First-principles data

TiO2 [P42/nmc]
functional: r2SCAN meta-GGA
remark: without LO-TO splitting
highest zone-center phonon frequency: 671 cm-1
lab value: TiO2 (rutile, P42/mnm): highest zone-centre phonon = 826 cm⁻¹ (single crystal, B2g mode)

Al3P2As [P3m1], -2.4% uniaxial deformation along [0001]
functional: DFT (PBE)
remark: without LO-TO splitting
highest zone-center phonon frequency: 439 cm-1

Ga2AlP3 [P3m1], +2.4% biaxial strain in the (0001) plane
functional: r2SCAN meta-GGA
remark: without LO-TO splitting
highest zone-center phonon frequency: 462 cm-1

Cd4SSeTe2 [R3m]
functional: MACE-MPA-0 (machine-learned potential)
remark: without LO-TO splitting
highest zone-center phonon frequency: 246 cm-1

YGa3Te4 [I422]
functional: SevenNet-0 (machine-learned potential)
remark: without LO-TO splitting
highest zone-center phonon frequency: 185 cm-1

AlB2N3 [P63/mmc], at 3 GPa
functional: PBE+D3(BJ)
remark: without LO-TO splitting
highest zone-center phonon frequency: 1437 cm-1

KEuHfNbO6 [F-43m]
functional: PET-OMat-S (machine-learned potential)
remark: without LO-TO splitting
highest zone-center phonon frequency: 842 cm-1

InAlPAs [R3m]
functional: GFN1-xTB (tight binding)
remark: without LO-TO splitting
highest zone-center phonon frequency: 386 cm-1

CaMg2As2 [P-3m1]
functional: DFT (PBEsol)
remark: without LO-TO splitting
highest zone-center phonon frequency: 278 cm-1

Al4As3Sb [Cm]
functional: DFT (PBEsol)
remark: without LO-TO splitting
highest zone-center phonon frequency: 365 cm-1

YGaN2 [P-4m2], on the lattice of ScGaN2
functional: SevenNet-l3i5 (machine-learned potential)
remark: without LO-TO splitting
highest zone-center phonon frequency: 640 cm-1

lithium bismuthate (LiBiO3) [R-3c]
functional: DFT (PBEsol)
remark: without LO-TO splitting
highest zone-center phonon frequency: 620 cm-1